With LAK on r2SCAN geometries, we obtain for ZnO in the P63mc structure containing 5.9×10²⁰ thallium impurities per cubic centimeter on 1.39% of the zinc lattice positions (neutral dopants in a periodic supercell, undoped r2SCAN lattice parameters, without SOC) (remark: not checked against measurements; its carriers are neither clearly free nor bound) a calculated mean position of the majority-spin Tl s level in the band gap with respect to the valence band top of 1.40 eV, a calculated lowest energy of the majority-spin Tl s-like state in the forbidden gap, measured from the valence-band maximum of 1.19 eV, a calculated top of the majority-spin Tl s impurity band in the band gap, measured from the valence band maximum of 1.47 eV, an electron filling of the spin-majority Tl s-derived gap level of 92 % and an on-site Tl contribution to the majority-channel Tl s state in the forbidden gap of 31 %.